Calculated properties

Compound & Case & Method & Remark & Result \\
\hline
polar o-Hf$_{0.25}$Zr$_{0.75}$O$_{2}$ with 3.12% of the cations replaced by Sr and 1.56% of the O sites left vacant as compensation & stress-free, one quasi-random Zr24Hf7SrO63 cell & r2SCAN+rVV10 & - & effective coordination number of Sr 6.3; mean bond length of Sr 2.444 Å; effective coordination number of Zr 6.6; mean bond length of Zr 2.142 Å; effective coordination number of Hf 6.7; mean bond length of Hf 2.132 Å \\
gaseous AlCl2(SMe) & name: dichloro(methanethiolato)aluminium & binary-encounter-Bethe (BEB) theory on Hartree-Fock orbitals with an ωB97M-V threshold & not checked against measurements & total electron-impact ionization cross section at 70 eV 14.9 Å²; total electron-impact ionization cross section at 100 eV 14.1 Å²; total electron-impact ionization cross section at 200 eV 10.8 Å²; total electron-impact ionization cross section at 500 eV 6.14 Å²; total electron-impact ionization cross section at 1000 eV 3.67 Å² \\